First-principles data

* scandium gallium nitride (Sc₂GaN₃) (I4/mmm, #139), -3.6% uniaxial strain along [001], other dimensions held: DFT (PBEsol) frequency of the lowest Γ-point optical mode (negative values denote imaginary frequencies) 43.89 1/cm
* silver aluminum platinum fluoride (AgAlPt₂F₁₂) (P1̄, #2): PET-MAD-S 1.6 (machine-learned potential) frequency of the lowest Γ-point optical mode (negative values denote imaginary frequencies) 60.60 1/cm
* Ge1 Se1 Sn2 Te2 (P3m1, #156): DFT (PBE) frequency of the lowest Γ-point optical mode (negative values denote imaginary frequencies) 46.80 1/cm
* CdHgTe2 (Pmn21): DFT (PBE) frequency of the lowest Γ-point optical mode (negative values denote imaginary frequencies) 20.76 1/cm
* Mg2Cu3O5 (Imm2): MACE-MPA-0 (machine-learned potential) frequency of the lowest Γ-point optical mode (negative values denote imaginary frequencies) 77.51 1/cm
* WMoSe4, sheet: DFT (r2SCAN) frequency of the lowest Γ-point optical mode (negative values denote imaginary frequencies) 103.7 1/cm
* Mg3 S1 Te2 (P3m1, #156): PET-OMAD-S+D3(BJ) (machine-learned potential) frequency of the lowest Γ-point optical mode (negative values denote imaginary frequencies) 27.69 1/cm
* scandium aluminum nitride (Sc₂AlN₃) (I4/mmm, #139), +1.2% biaxial strain in the (110) plane: DFT (PBE) frequency of the lowest Γ-point optical mode (negative values denote imaginary frequencies) -101.5 1/cm
* NaAlSi (P4/nmm): DFT (r2SCAN) frequency of the lowest Γ-point optical mode (negative values denote imaginary frequencies) 107.7 1/cm
* Al3 As2 Ga1 P2 (Pm, #6), +2% biaxial strain in the (001) plane, other dimensions held: DFT (PBE) frequency of the lowest Γ-point optical mode (negative values denote imaginary frequencies) 88.31 1/cm, average ε_∞ 9.897, static refractive index n(0) averaged over directions 3.146
* tantalum vanadium selenide (TaVSe₅) (Pm, #6): DFT (PBEsol) frequency of the lowest Γ-point optical mode (negative values denote imaginary frequencies) 24.74 1/cm
* tin sulfide (SnS), 2D form, +1.6% uniaxial strain along a shortest lattice vector: DFT (LDA) frequency of the lowest Γ-point optical mode (negative values denote imaginary frequencies) 45.96 1/cm
* AlGaAs2 (P-4m2), on the lattice of AlGaP2: DFT (PBE) frequency of the lowest Γ-point optical mode (negative values denote imaginary frequencies) 61.93 1/cm, average ε_∞ 10.43, static refractive index n(0) averaged over directions 3.229
* Sb2SeTe2, sheet, +1.2% biaxial strain in its plane: DFT (PBEsol) frequency of the lowest Γ-point optical mode (negative values denote imaginary frequencies) 49.71 1/cm
* Rh-Ag-Cd compound RhAgCd₂ (Fm3̄m, #225), on the lattice of AuAgCd2: PET-OMat-S (machine-learned potential) frequency of the lowest Γ-point optical mode (negative values denote imaginary frequencies) 64.94 1/cm
* nickeline (NiAs): PET-OMat-S (machine-learned potential) frequency of the lowest Γ-point optical mode (negative values denote imaginary frequencies) 123.5 1/cm
* B1 N2 Sb1 (P6̄m2, #187): rVV10 frequency of the lowest Γ-point optical mode (negative values denote imaginary frequencies) -448.4 1/cm
* WC-type MoP: DFT (PBEsol) frequency of the lowest Γ-point optical mode (negative values denote imaginary frequencies) 410.4 1/cm
* Al1 B6 N4 P3 (Cm, #8): GFN1-xTB (tight binding) frequency of the lowest Γ-point optical mode (negative values denote imaginary frequencies) 86.22 1/cm
* ordered Ta₀.₈Nb₀.₂P (P6̄m2, #187): PET-MAD-S 1.6 (machine-learned potential) frequency of the lowest Γ-point optical mode (negative values denote imaginary frequencies) 75.27 1/cm
* Ge2 Ir1 Ni3 Si2 (Pm, #6): MACE-MPA-0 (machine-learned potential) frequency of the lowest Γ-point optical mode (negative values denote imaginary frequencies) 93.25 1/cm
* gold gallium chloride (AuGaCl₄) (C2/m, #12): MACE-MPA-0+D3(BJ) (machine-learned potential) frequency of the lowest Γ-point optical mode (negative values denote imaginary frequencies) -36.21 1/cm
* Al1 As1 In1 Sb1 (Pmm2, #25): MACE-MPA-0+D3(BJ) (machine-learned potential) frequency of the lowest Γ-point optical mode (negative values denote imaginary frequencies) 54.04 1/cm
* InGaSe2 (P-6m2): vdW-DF-cx frequency of the lowest Γ-point optical mode (negative values denote imaginary frequencies) -25.79 1/cm
* B4 MgO, at 3 GPa: DFT (PBEsol) frequency of the lowest Γ-point optical mode (negative values denote imaginary frequencies) 293.0 1/cm, average ε_∞ 2.979, static refractive index n(0) averaged over directions 1.726, n_e − n_o 0.002; vs experiment: MgO (Fm-3m) at ambient pressure: electronic permittivity 3 (from n squared); MgO (periclase, Fm-3m) at ambient pressure: refractive index 1.74 (visible light)
* Ti-Mo-Pt compound Ti₂MoPt (Fm3̄m, #225): DFT (PBEsol) frequency of the lowest Γ-point optical mode (negative values denote imaginary frequencies) 185.8 1/cm
* Nb1 S2 Se2 W1 (P3m1, #156): GFN1-xTB (tight binding) frequency of the lowest Γ-point optical mode (negative values denote imaginary frequencies) 14.59 1/cm
* lanthanum yttrium aluminum oxide (LaYAl₂O₆) (P4/mmm, #123), -0.8% uniaxial strain along [001]: SevenNet-l3i5 (machine-learned potential) frequency of the lowest Γ-point optical mode (negative values denote imaginary frequencies) -157.7 1/cm
* yttrium indium gallium nitride (Y₆InGaN₈) (C2/m, #12): PET-OMAD-S (machine-learned potential) frequency of the lowest Γ-point optical mode (negative values denote imaginary frequencies) -49.17 1/cm
* magnesium titanium oxide (MgTiO₃) (P4mm, #99), on the lattice of MgHfO3: DFT (LDA) frequency of the lowest Γ-point optical mode (negative values denote imaginary frequencies) 171.9 1/cm, average ε_∞ 4.147, static refractive index n(0) averaged over directions 2.037, n_e − n_o -0.062; vs experiment: unstrained MgTiO3 (geikielite (hexagonal), R-3): refractive index 2.19 (mean index)
* Cd3BiAs (Cmme): PET-MAD-S 1.6 (machine-learned potential) (remark: doubtful: it relaxed to a cell whose proportions differ from the given one's by over 8%) frequency of the lowest Γ-point optical mode (negative values denote imaginary frequencies) -51.17 1/cm
* hexagonal MoTe₂: r²SCAN+rVV10 frequency of the lowest Γ-point optical mode (negative values denote imaginary frequencies) 23.77 1/cm